intermetallic Fe5Co24 (I-43m); r²SCAN+DMFT at 600 K with a fixed double counting; sensitivity of the electrical resistivity to a factor-of-ten decrease in the assumed scattering rate 9 %; paramagnetic PF (DMFT, 600 K) 0.1 μW/(cm K²); κel (DMFT, PM phase, T = 600 K) 20.7 W m⁻¹ K⁻¹
Fe4Ga11Ge (P2/m), double counting: fixed, bands: r2scan, kelvin: 600; r²SCAN+DMFT at 600 K with a fixed double counting; sensitivity of the electrical resistivity to a factor-of-ten decrease in the assumed scattering rate 56 %